According to r2SCAN meta-GGA, the oxygen-nitrogen pair (O_C–N_C) in 4H-SiC (space group P6_3mc, no. 186) (4H polytype, charge +1, on the C site with 4 Si at 1.89 Å) (remark: such values missed their lab check) has a ΔEB(C 1s) w.r.t. perfect bulk (initial-state approx., 1 atom, 4.8 Å from defect center) of 0.66 eV.
At the r2SCAN meta-GGA level, an oxygen interstitial in diamond (C) (charge 0) (remark: such values missed their lab check) shows a C 1s binding-energy shift from the defect-free crystal in the initial-state approximation (average of 2 atoms 1.3 Å from the defect center) of 0.47 eV, a C 1s binding-energy shift from the defect-free crystal in the initial-state approximation (average of 2 atoms 1.9 Å from the defect center) of -0.21 eV, a C 1s binding-energy shift from the defect-free crystal in the initial-state approximation (average of 2 atoms 2.1 Å from the defect center) of -0.30 eV, a C 1s binding-energy shift from the defect-free crystal in the initial-state approximation (average of 2 atoms 2.2 Å from the defect center) of 0.04 eV, a C 1s binding-energy shift from the defect-free crystal in the initial-state approximation (average of 2 atoms 2.3 Å from the defect center) of -0.12 eV and a C 1s binding-energy shift from the defect-free crystal in the initial-state approximation (average of 4 atoms 2.4 Å from the defect center) of 0.12 eV.